Computed values

At the r2SCAN+rVV10 level, orthorhombic BaI₂(001) with a bct In(101) overlayer, fit 3 shows a closest atomic contact across the interface of 3.21 Å and a dipole potential step across the interface of 0.177 eV.

At the r2SCAN+rVV10 level, Fm-3m Cu(111) on P42/m La2Pd2O5(100) shows a closest atomic contact across the interface of 2.01 Å and a dipole potential step across the interface of 1.72 eV.

According to r2SCAN+rVV10, P63/mmc NiSb(0001) on Fm-3m ThO2(111) has a closest atomic contact across the interface of 1.87 Å and a dipole potential step across the interface of 1.49 eV.

According to r2SCAN+rVV10, tetragonal MgF₂(100) with a hexagonal Dy(0001) overlayer has a closest atomic contact across the interface of 2.23 Å and a dipole potential step across the interface of -0.531 eV.

According to r2SCAN+rVV10, orthorhombic AlGaN₂(010) [wurtzite (10-10)] with a hexagonal Ti₂AlC(0001) overlayer has a closest atomic contact across the interface of 2.03 Å and a dipole potential step across the interface of 0.757 eV.

At the r2SCAN+rVV10 level, monoclinic ScNbO₄(110) with a bct In(110) overlayer, fit 2 shows a closest atomic contact across the interface of 2.30 Å and a dipole potential step across the interface of 0.340 eV.

At the r2SCAN+rVV10 level, cubic BAs(110) with a D019 Ti₃Al(10-10) overlayer shows a closest atomic contact across the interface of 2.28 Å and a dipole potential step across the interface of -0.351 eV.

According to r2SCAN+rVV10, cubic C(111) with a hexagonal ZnO(0001)A overlayer has a closest atomic contact across the interface of 1.35 Å.

According to r2SCAN+rVV10, cubic CdF₂(110) with a cubic FeCo(110) overlayer has a closest atomic contact across the interface of 2.10 Å and a dipole potential step across the interface of 1.12 eV.

At the r2SCAN+rVV10 level, hexagonal GaN(11-20) with a body-centered cubic V(110) overlayer, fit 2 shows a closest atomic contact across the interface of 1.88 Å and a dipole potential step across the interface of 0.828 eV.

According to r2SCAN+rVV10, hexagonal AlN(0001)A with a hexagonal Pm(0001) overlayer, fit 2 has a closest atomic contact across the interface of 2.34 Å and a dipole potential step across the interface of 0.230 eV.

At the r2SCAN+rVV10 level, Cmcm Pd3Te2(110) on P63mc AlN(10-10) shows a closest atomic contact across the interface of 2.10 Å and a dipole potential step across the interface of 0.497 eV.

According to r2SCAN+rVV10, cubic SrCl₂(111) with a cubic Laves phase YNi₂(111) overlayer has a closest atomic contact across the interface of 2.31 Å and a dipole potential step across the interface of 0.892 eV.

According to r2SCAN+rVV10, monoclinic La₂Si₂O₇(001) with a face-centered cubic Ag(111) overlayer has a closest atomic contact across the interface of 2.32 Å and a dipole potential step across the interface of 0.354 eV.

At the r2SCAN+rVV10 level, cubic Y₃Al₅O₁₂(110) with an orthorhombic BaMgF₄(010) overlayer shows a closest atomic contact across the interface of 1.74 Å.

According to r2SCAN+rVV10, monoclinic BiS₂(110) with an α-Al(110) overlayer has a closest atomic contact across the interface of 2.24 Å and a dipole potential step across the interface of -0.177 eV.

According to r2SCAN+rVV10, cubic ZnS(100) with a rhombohedral MoB₂(10-14) overlayer has a closest atomic contact across the interface of 1.81 Å and a dipole potential step across the interface of -1.73 eV.

At the r2SCAN+rVV10 level, cubic SiC₂N₄(100) with a cubic CaO(100) overlayer shows a closest atomic contact across the interface of 1.65 Å and a dipole potential step across the interface of -4.75 eV.

According to r2SCAN+rVV10, cubic NaBr(100) with a hexagonal Ti(0001) overlayer, fit 2 has a closest atomic contact across the interface of 2.83 Å and a dipole potential step across the interface of 2.62 eV.

According to r2SCAN+rVV10, cubic ZnS(100) with an orthorhombic ZrSi(010) overlayer has a closest atomic contact across the interface of 2.58 Å and a dipole potential step across the interface of -0.321 eV.

According to r2SCAN+rVV10, chalcopyrite CuAlTe₂(001) with a cubic TiN(100) overlayer has a closest atomic contact across the interface of 2.98 Å and a dipole potential step across the interface of -2.09 eV.

According to r2SCAN+rVV10, cubic BAs(110) with an orthorhombic Cu₃Sn(100) overlayer has a closest atomic contact across the interface of 2.14 Å and a dipole potential step across the interface of -0.298 eV.

According to r2SCAN+rVV10, I41/amd MoB(001) on P42/mnm GeO2(100) has a closest atomic contact across the interface of 1.44 Å and a dipole potential step across the interface of -1.72 eV.

At the r2SCAN+rVV10 level, orthorhombic AlGaN₂(010) [wurtzite (10-10)] with a hexagonal Ti(10-11) overlayer shows a closest atomic contact across the interface of 1.89 Å and a dipole potential step across the interface of -0.513 eV.

At the r2SCAN+rVV10 level, hexagonal AlN(11-20) with a cubic C(110) overlayer shows a closest atomic contact across the interface of 1.46 Å.

According to r2SCAN+rVV10, rhombohedral GeTe(11-20) with a cubic YH₂(110) overlayer has a closest atomic contact across the interface of 2.78 Å and a dipole potential step across the interface of -2.57 eV.

According to r2SCAN+rVV10, Fm-3m Co(100) on Fd-3m C(100), fit 2 has a closest atomic contact across the interface of 1.97 Å.

According to r2SCAN+rVV10, trigonal Li₂ZrF₆(10-10) with a tetragonal MoSi₂(001) overlayer has a closest atomic contact across the interface of 2.87 Å and a dipole potential step across the interface of 0.335 eV.

According to r2SCAN+rVV10, PuBr3-type DyCl₃(001) with a cubic TiN(100) overlayer has a closest atomic contact across the interface of 2.73 Å and a dipole potential step across the interface of -1.24 eV.

At the r2SCAN+rVV10 level, P63/mmc Os(0001) on Fd-3m Ge(111), fit 3 shows a closest atomic contact across the interface of 2.47 Å and a dipole potential step across the interface of 0.311 eV.

At the r2SCAN+rVV10 level, trigonal SrSb₂O₆(10-11) with a cubic NiAl(111) overlayer shows a closest atomic contact across the interface of 1.72 Å and a dipole potential step across the interface of -0.715 eV.

According to r2SCAN+rVV10, cubic In₂O₃(110) with an orthorhombic TiSi(110) overlayer has a closest atomic contact across the interface of 1.66 Å and a dipole potential step across the interface of 0.241 eV.